First-principles data

Compound  Case  Functional  Remark  Result
Ir atom inserted into amorphous Ni60Nb40  relaxation started from the biggest holes in the network, averaged over sites  r2SCAN  a learned potential made the glass  Bader charge of Ir at its equilibrium site -1.31 e; Bader volume of Ir at rest 19.2 Å³; μ(Ir) at the equilibrium site 0.0 μ_B; dNN of Ir at its relaxed site 2.47 Å
isolated system of one neutral carbon atom and one neutral tin atom  spin-polarized (unrestricted), lowest state found  scalar-relativistic r2SCAN  -  twice the total spin projection (2S_z) at 1 Å 0.00; twice the total spin projection (2S_z) at 1.1 Å 0.00; twice the total spin projection (2S_z) at 1.2 Å 0.00; twice the total spin projection (2S_z) at 1.3 Å 0.00; twice the total spin projection (2S_z) at 1.4 Å 0.00; twice the total spin projection (2S_z) at 1.5 Å 0.00
initially bare wurtzite ZnO(10-10), after adsorbing 17.9 H per nm²  1.34 nm² cell  HSE06//r2SCAN+rVV10  a rebuilt layer, which a real surface needn't reach  shift of the vacuum level from the unmodified surface, relative to the potential deep in the slab 0.07 eV
gas-phase AlH(OH2) fragmentation yielding AlH and H2O  -  r2SCAN-D4//ωB97X-D3(BJ)  not checked against measurements; a structure keeps a stray imaginary mode  D_0 0.44 eV
bare Cu(111)  reaction HfCp(NMe2)3 → C11H22HfN3* + H* (by C-H scission; HfCp(NMe2)3 = (cyclopentadienyl)tris(dimethylamido)hafnium) at a full inhibitor layer of 1,3-dimethylimidazol-2-ylidene (bound by IMe → C5H7N2* + ½ H2; 3.4 per nm²), 1.48 nm² cell, gas at 10 Pa  transition-state theory on optB88-vdW//r2SCAN+rVV10  not checked against measurements; a product has no bond to the surface, and might desorb; assumes that the H is carried off; the inhibitors move aside, over an unknown barrier; with estimated vibrations  common logarithm of the net per-site reaction rate in s⁻¹ at 150 °C, competition from other reactions ignored -13.3; common logarithm of the net per-site reaction rate in s⁻¹ at 250 °C, competition from other reactions ignored -11.3; common logarithm of the net per-site reaction rate in s⁻¹ at 350 °C, competition from other reactions ignored -9.9
RuCl2* + H* -> RuCl* + HCl* step on the Ru/Si-terminated CsCl-type RuSi(110) slab  -  r2SCAN+rVV10//rev-vdW-DF2  this method puts whole depositions too far uphill  energy change of the surface reaction, each species adsorbed on its own 1.40 eV
reaction Ti(CH3CH(CH2)CH3)Cl3* + H* → TiCl3* + CH3CH(CH3)CH3* on Al-terminated γ-TiAl(110)  -  rev-vdW-DF2  this method missed its lab check; a much lower path may exist  reaction barrier referenced to the separately adsorbed reactants 1.31 eV
Li in place of Al at the 180° domain wall on (10-10) in wurtzite AlN  the zigzag inversion boundary IDB*, charge -2, one defect per 93 Å² of wall, wall moving held flat  r2SCAN on r2SCAN+rVV10 geometries  not checked against measurements  pristine-wall migration barrier for the same area of wall 3.110 eV
α-PbO2-type TiO2 with 2 Mg for Ti and 2 O vacancies in 8 formula units  stress-free, lowest-energy arrangement identified  r2SCAN+rVV10  this method missed its lab check; the rutile cell is probably only metastable; the α-PbO2-type cell is probably only metastable; the α-PbO2-type cell is partly reconstructed; these methods wrongly put other TiO2 phases below rutile; the α-PbO2-type cell's phonons weren't tested  relative phase energy E − E(rutile) -70.6 meV per formula unit
protolytic ligand substitution of Al(CH3)3(g) with CH3CH(CH3)OH(g) that produces Al(CH3CH(CH3)O)(CH3)2(g) and releases CH4(g)  -  r2SCAN-D4//ωB97X-D3(BJ)  the same calculation in ωB97M-V missed its lab check on activation energies  enthalpy of activation at 298 K (singlet pathway, from separated reactants) -42.5 kJ mol⁻¹
Si-O acid hydrolysis of Si(OH)F2-OH by H3O⁺(aq)  associative pathway, 3 additional explicit waters, etchant concentration 1 mol/L  B3LYP-D4/C-PCM  this method missed its lab check; probably too high, as the hydronium must stay beside the bond  free energy difference at 25 °C between the two points that fix the ωB97M-V barrier (upper minus lower) 54.8 kJ mol⁻¹
methylated amorphous SiO2 as a model for SiOCH, with 2.8 Si–CH3 nm⁻² and 1.4 OH nm⁻²  reaction PhCOOH → C7H5O2* + H* (by O-H scission, opening one of the surface's Si-O bonds; PhCOOH = benzoic acid), 1.45 nm² supercell  r2SCAN+rVV10  one patch of a glass that a learned potential made; the slab may have a lower form  Bader charge on the reacting Si atom in the transition state 3.21 e; Bader charge on the reacting H atom in the transition state 0.65 e